Calculated properties

DFT-PBEsol gives dilute-limit Zr incorporation in theta-TaN (P-6m2, #187) a solution energy of Zr on the Ta site of -1.82 eV, a heat of solution of zirconium on the tantalum sublattice at the solubility limit of 1.02 eV and a relaxation volume of Zr on the Ta site of 2.6 Å³.